{"formula": "COOH(a) → COH(a) + O(a) on the Rh(100) facet", "xc": "optB88-vdW//rev-vdW-DF2", "remark": "the same calculation in rev-vdW-DF2 missed its lab check", "activation energy from the adsorbed reactant [eV]": 1.02}
{"formula": "the reaction H2O2* → OOH* + H* on Ir(111) precovered with 2.9 PF3 per nm²", "case": "1.03 nm² cell", "xc": "r2SCAN+rVV10//rev-vdW-DF2", "remark": "the same calculation in rev-vdW-DF2 missed its lab check on clean surfaces' barriers; a reactant or product has no intact minimum; further bonds break past the saddle", "activation energy from the adsorbed reactant [eV]": 0.67, "difference in gas-referenced transition-state energy between the covered and clean surfaces (covered − clean) [eV]": 0.02}
{"formula": "reaction Ni(CH2CHCH2)2* → Ni(CH2CHCH2)(CH2CHCH)* + H* on Ni/Si-terminated NiSi(111) precovered with 2.6 H per nm²", "case": "supercell area of 1.16 nm²", "xc": "RPBE//rev-vdW-DF2", "remark": "the layer rearranges into a higher form than its reference, and a lower one may exist", "activation energy from the adsorbed reactant [eV]": 1.04, "ETS relative to the gas-phase reactant [eV]": 0.37}
{"formula": "reaction Mo((CH3)3CN)2(N(CH3)2)2* → Mo((CH3)3CN)(N(CH3)2)2* + (CH3)3CN* on Mo/Si-terminated tetragonal MoSi2(110)", "xc": "rev-vdW-DF2", "remark": "this method missed its lab check", "activation energy from the adsorbed reactant [eV]": 0.50, "ETS relative to the gas-phase reactant [eV]": -2.69}
{"formula": "HCOOH* → CHOH* + O* on Ru(0001) precovered with 1.3 cod nm⁻²", "case": "1.59 nm² cell, cod: 1,5-cyclooctadiene", "xc": "r2SCAN+rVV10//rev-vdW-DF2", "remark": "the same calculation in rev-vdW-DF2 missed its lab check on clean surfaces' barriers", "activation energy from the adsorbed reactant [eV]": 0.64}
{"formula": "CH3NH2* dissociation into CH3* and NH2* on the Al/Ru-terminated RuAl(110) surface", "xc": "optB88-vdW//rev-vdW-DF2", "remark": "the same calculation in rev-vdW-DF2 missed its lab check", "activation energy from the adsorbed reactant [eV]": 2.11, "ETS relative to the gas-phase reactant [eV]": 0.87}
{"formula": "dissociation of adsorbed Si2H6 into adsorbed SiH3SiH2 and adsorbed H on the Si-terminated (011) surface of PtSi (b < a < c setting) precovered with 5.1 F per nm²", "case": "supercell area of 1.58 nm²", "xc": "r2SCAN+rVV10//rev-vdW-DF2", "remark": "the same calculation in rev-vdW-DF2 missed its lab check on clean surfaces' barriers; it may split as it lands", "activation energy from the adsorbed reactant [eV]": 0.38}
{"formula": "elementary step cyclo[CH(SiI)CHCHCHCH]_ads → Cp_ads + SiI_ads at the cobalt/silicon-terminated CoSi2(110) surface", "xc": "rev-vdW-DF2", "remark": "this method missed its lab check", "activation energy from the adsorbed reactant [eV]": 0.67}
{"formula": "*AlH(CH3)2 decomposition to *AlH(CH3) + *CH3 over the Al-terminated (110) facet of Al3Ta already covered by 5.7 I adatoms per nm²", "case": "supercell area of 1.4 nm²", "xc": "rev-vdW-DF2", "remark": "this method missed its lab check on clean surfaces' barriers; an adsorbed state may be short-lived; the layer rearranges into a higher form than its reference, and a lower one may exist; only an estimate, as no saddle converged; further bonds break past the saddle", "activation energy from the adsorbed reactant [eV]": 0.27}
{"formula": "CH3C(C)CH2* → CH3C(C)CH* + H* on the Si-terminated Mo5Si3(110) surface", "xc": "rev-vdW-DF2", "remark": "this method missed its lab check", "activation energy from the adsorbed reactant [eV]": 1.33}
{"formula": "Mo(N(CH3)2)4(ads) → Mo(CH3NCH2)(N(CH3)2)3(ads) + H(ads) on the Mo(110) surface precovered with 9.1 CO per nm²", "case": "supercell area of 1.75 nm²", "xc": "r2SCAN+rVV10//rev-vdW-DF2", "remark": "the same calculation in rev-vdW-DF2 missed its lab check on clean surfaces' barriers", "activation energy from the adsorbed reactant [eV]": 0.31}
{"formula": "splitting of adsorbed C2H5 into adsorbed CH3CH and one hydrogen adatom on the silicon-terminated (210) face of HfSi (axis lengths b < c < a)", "xc": "r2SCAN+rVV10//rev-vdW-DF2", "remark": "the same calculation in rev-vdW-DF2 missed its lab check", "activation energy from the adsorbed reactant [eV]": 0.69}
{"formula": "the reaction Ti(N(CH3)2)2Cl2* → Ti(N(CH3)2)2Cl* + Cl* on Si-terminated C54-TiSi2(111) precovered with 7.3 CH3 per nm²", "case": "1.36 nm² cell", "xc": "rev-vdW-DF2", "remark": "this method missed its lab check on clean surfaces' barriers; the surface itself rearranges; the layer rearranges into a lower form than its reference; an adsorbed state may be short-lived; the layer has a lower arrangement that the search missed; counts from the reactant's rearranged layer; the top may be too high, as its layer is in a higher form than the reactant's; may include a further rebuilding of the surface", "activation energy from the adsorbed reactant [eV]": 1.53}
{"formula": "reaction Ti(HN(CH3)2)(N(CH3)2)Cp(NH)* → Ti(N(CH3)2)Cp(NH)* + HN(CH3)2* on N/Ti-terminated TiN(100)", "xc": "optB88-vdW//rev-vdW-DF2", "remark": "the same calculation in rev-vdW-DF2 missed its lab check", "activation energy from the adsorbed reactant [eV]": 0.28}
{"formula": "HI* → H* + I* on Al-terminated Al3Ti(110) with 6.4 I/nm² preadsorbed", "case": "supercell area of 1.4 nm²", "xc": "rev-vdW-DF2", "remark": "this method missed its lab check on clean surfaces' barriers; the layer has a lower arrangement that the search missed", "activation energy from the adsorbed reactant [eV]": 0.64, "ETS relative to the gas-phase reactant [eV]": 0.36, "difference in gas-referenced transition-state energy between the covered and clean surfaces (covered − clean) [eV]": 0.68}
{"formula": "the reaction SiH4* → SiH3* + H* on Co/Si-terminated CoSi(100) precovered with 3.2 Me-amd per nm²", "case": "1.56 nm² cell, Me-amd: N,N'-dimethylacetamidinate", "xc": "r2SCAN+rVV10//rev-vdW-DF2", "remark": "the same calculation in rev-vdW-DF2 missed its lab check on clean surfaces' barriers; it may split as it lands; the layer has a lower arrangement that the search missed; the slab's lower magnetic state isn't used", "activation energy from the adsorbed reactant [eV]": 0.39}
{"formula": "the reaction NH2* → NH* + H* on Al-terminated D023-ZrAl3(110)", "xc": "rev-vdW-DF2", "remark": "this method missed its lab check", "activation energy from the adsorbed reactant [eV]": 1.35}
{"formula": "Mo(NH3)I2* → MoI2* + NH3* on the Mo/N-terminated β-Mo2N(001) surface", "xc": "r2SCAN+rVV10//rev-vdW-DF2", "remark": "the same calculation in rev-vdW-DF2 missed its lab check; the barrier may be far too high, as the path may not begin at the reactant's lowest pose", "activation energy from the adsorbed reactant [eV]": 0.70}
{"formula": "the reaction HCN* → CH* + N* on Pt(111)", "xc": "rev-vdW-DF2", "remark": "this method missed its lab check", "activation energy from the adsorbed reactant [eV]": 1.41, "ETS relative to the gas-phase reactant [eV]": 0.29}
{"formula": "the reaction SiBrCl2* → SiBrCl* + Cl* on Sc/Si-terminated ScSi(010) (axes c < a < b)", "xc": "optB88-vdW//rev-vdW-DF2", "remark": "the same calculation in rev-vdW-DF2 missed its lab check; the barrier may be too low, as DFT didn't follow the whole path", "activation energy from the adsorbed reactant [eV]": 0.07}
{"formula": "CH3CH(CH3)NC(CH2)NCH(CH3)CH3* → CH3CH(CH3)NC(CH2)NC(CH3)CH3* + H* on Al/Cu-terminated η2-CuAl(001) (axes b < c < a)", "xc": "optB88-vdW//rev-vdW-DF2", "remark": "the same calculation in rev-vdW-DF2 missed its lab check", "activation energy from the adsorbed reactant [eV]": 1.24}